First-principles data

We ran HSE06 (partly with r2SCAN force constants) + T-matrix and Boltzmann transport on Mg$_\text{i}$ in alpha-Ga$_{2}$O$_{3}$ (R$\bar{3}$c) (q = +2, n$_{def}$ = 1 × 10²⁰ cm⁻³, no scattering by free carriers) (remark: the same calculation in r2SCAN missed its lab check on dopants that give free carriers; the defect's scattering is probably a little low) and found that its phonon thermal conductivity normal to the c-axis at room temperature is 11.6 W m⁻¹ K⁻¹ and its κ$_{ph}$(300 K) along c is 12.9 W m⁻¹ K⁻¹.